DFT results

monoclinic W2Tl6TeO18 (space group P21, monoclinic) by hybrid DFT (HSE06) -> theoretical bandgap 1.8 eV
orthorhombic Nb3LaO9 (space group Pnma, orthorhombic) by DFT (r2SCAN) -> theoretical bandgap 2.4 eV [lab value: Nb3LaO9 (perovskite): band gap = 3.22 eV]
Co24Pt5 (space group I-43m) by DFT (r2SCAN) -> theoretical bandgap 0.0 eV
orthorhombic In2PbO4 (space group Pnma, orthorhombic) by r2SCAN+rVV10 -> theoretical bandgap 2.6 eV
tetragonal BiOS (space group I4/mmm, tetragonal) by hybrid DFT (HSE06) -> theoretical bandgap 1.1 eV
monoclinic FeNiBiSbS2 (space group P21, monoclinic) by hybrid DFT (HSE06) -> theoretical bandgap 0.0 eV
triclinic H2BPO5 (space group P1, triclinic) by hybrid DFT (HSE06) -> theoretical bandgap 8.6 eV
cubic PtZn6O8 (space group Fm-3m, cubic) by hybrid DFT (HSE06) -> theoretical bandgap 2.6 eV
tetragonal AlCo2Ta2Sb (space group I-42d, tetragonal) by r2SCAN+rVV10 -> theoretical bandgap 1.1 eV
Li3Ga2N3 (space group R-3m) by hybrid DFT (HSE06) -> theoretical bandgap 2.0 eV
hexagonal WN2 (space group P-6m2, hexagonal) by hybrid DFT (HSE06) -> theoretical bandgap 1.7 eV
cubic InCuIrY (space group F-43m, cubic) by DFT (r2SCAN) -> theoretical bandgap 0.0 eV